DFT results

Compound & System & Functional & Remark & Result \\
\hline
α-cristobalite SiO$_2$(101) with 4.9 Q³ silanols/nm² & N atom (in a molecule with no bond to the surface; bonded to 2 C and Zr; one of 4 alike) of intact adsorbed Zr(NMe2)4, coverage = 0.61/nm2 & PBEsol ΔSCF on r2SCAN+rVV10 geometries & its lab check passed, but had no case like this; at best metastable, as a reacted form is lower & N 1s core-level binding energy (CLBE, from the surface's pre-adsorption vacuum level, aligned to one measured peak) 403.67 eV \\
a free-standing (110) film of 6 cation layers cut from rutile (P42/mnm) TiO2 & 2×1 cell, bare, doped with 2 N for O and 1 O vacancy per 38 Å² cell, dopants in the second cation layer & one-shot HSE06 on r2SCAN+rVV10 orbitals and geometries & not checked against measurements; the k-mesh can miss a band edge & ionization energy of the surface near the dopants 7.10 eV; ionization energy at the surface far from the dopants 8.12 eV \\
amorphous Hf2Si2O5N2 & reaction Hf-N + H2 → Hf-H + H-N of one molecule with one Hf-N bond, at one 2.05 Å bond picked for a low product, with the attacked Hf bonded to 3 N and 3 O, and the leaving N to 1 Si and 2 Hf at angles of 116° and 130° to the bond & r2SCAN+rVV10 & a learned potential made the glass; the attacked bond doesn't fully break & ZPE correction to the barrier measured from the separated reactants (free gas and empty glass) 0.12 eV \\
the aqueous cleavage of the Sn-O bond of Sn(OH)2F-OSn(OH)3 (a cluster model of SnO2) by H2O2 (keeping its O-O bond) & 3 further explicit waters, etchant at 1 mol/L, an alternative to the lowest path found, a path on which the metal first binds the new group & LC-ωPBE-D3(BJ)/SMD//B3LYP-D4 & this method missed its lab check; the metal has fewer neighbors than in many solids, so may react far more easily than its film; the metal may hold too few waters; ωB97M-V's barriers on metals are below measured ones; forms with a further bridge, which can be much lower, were left out & Gibbs free energy barrier at 25 °C (largest rise from the reactants or any preceding minimum) 62.0 kJ mol⁻¹ \\
amorphous GeS2 & one CH4 molecule & r2SCAN on r2SCAN+rVV10 geometries & not checked against measurements; a learned potential made the glass; in some cells the top is approximate, as no saddle converged, or what the saddle joins is unconfirmed, or the barrier is only a lower bound for its path, or one of the path's saddles is unconfirmed, so the barrier may be too low & median permeation barrier over 5 cells (highest point on the lowest-barrier path through the glass, relative to the free gas) 0.88 eV; median of E$_{TS}$ − E$_{min}$ for diffusion over 5 cells (TS: highest point of the easiest path through the glass, min: lowest-energy site) 0.90 eV \\
perovskite SrTiO$_3$ with 2 Sr replaced by Ca and 2 Ti by Hf in a supercell of 8 formula units & stress-free P1 structure, one SQS configuration & r2SCAN+rVV10 & not checked against measurements & fraction of O character at the top of the valence band 0.96; Ti-projected weight of the conduction band edge 0.89; O-projected weight of the conduction band edge 0.08 \\
Ge(100)-p(2×2) (clean, buckled dimers) & band of the Ge-Cl stretch of Cl bonded to Ge (one mode per cell) at the reacting site before the step MoO2Cl* → MoO2* + Cl* (earlier: MoO2Cl2 dissociates at its bond to Cl), cell covering 1.3 square nanometres & DFT (PBEsol) & not checked against measurements; rough, from few k-points & I$_{IR}$ per cell (in-plane, x + y) 16 km/mol \\
reaction Rh(cod)(Cp)* → Rh(Cp)* + cod* on Rh(100) & cod: 1,5-cyclooctadiene & harmonic transition-state theory on r2SCAN+rVV10//rev-vdW-DF2 & the same calculation in rev-vdW-DF2 missed its lab check on barriers; a much lower path may exist; DFT didn't follow the whole path & log10 of the forward rate coefficient in s⁻¹ at 200 °C -8.1; log10 of the forward rate coefficient in s⁻¹ at 300 °C -4.3; log10 of the forward rate coefficient in s⁻¹ at 400 °C -1.6; log10 of the reverse rate constant in s⁻¹ at 300 °C, per site at unit coverages -21.7; log10 of the reaction probability per gas-surface collision at 300 °C -0.8 \\
silver at the coincidence-site-lattice interface between ruthenium (0001) and titanium (0001) & 1.01 nm² of interface per solute atom, supercell with 16:13 surface cells, rotation angle 13.9°, in-plane strains in Ti of 2.2% and 2.2% & r2SCAN meta-GGA & not checked against measurements; an idealized interface, with no sites tried inside the Ti; a lower structure may exist; the conductor would break within itself first & free-surface segregation energy E$_{seg}$ (substitutional site in bulk Ru → Ti fracture surface, negative if bound) -2.04 eV \\
hydroxylated m-HfO$_2$($\bar{1}$11) surface with 2.3 nm⁻² terminal and 2.3 nm⁻² bridging OH & reaction O-H* + GaMe3 → O-GaMe2* + CH4 (first ligand exchange), calculated in a cell of 1.31 square nanometers & rev-vdW-DF2//r2SCAN+rVV10 & not checked against measurements; other bonds change too & ΔE$_{rxn}$ (separated reactants → separated products) -1.08 eV; energy change on going from infinitely separated reactants to surface-bound products, before any desorb -1.31 eV; energy required to desorb the gaseous product 0.23 eV \\
bare GeO$_2$ rutile (110) & etch step *GeCl + HCl(g) → *GeCl-Cl + H (on 1 O) (HCl splitting its H-Cl bond; once the site has reacted with 1 HCl), computational cell spanning 1.07 nm² in the surface plane & r2SCAN+rVV10 & other bonds change too; sensitive to the slab's thickness & change in zero-point energy from the separated reactants to the product 0.17 eV \\
(21$\bar{3}$1) twin boundary in hcp ruthenium containing silver impurities & substituted for Ru, areal solute concentration 3.21 atoms/nm² & LAK + Landauer transport & the same calculation in r2SCAN missed its lab check on pure metals' clean boundaries; may not be converged & Δγ$_{GB}$ (specific resistance change from the clean GB) 0.088 fΩ m²; ASR (area-specific resistance) 0.866 fΩ m²; ⟨R⟩, average electron reflection probability 56.8 %; Landauer conductance divided by cross-sectional area 0.6558 ×10¹⁵ S/m² \\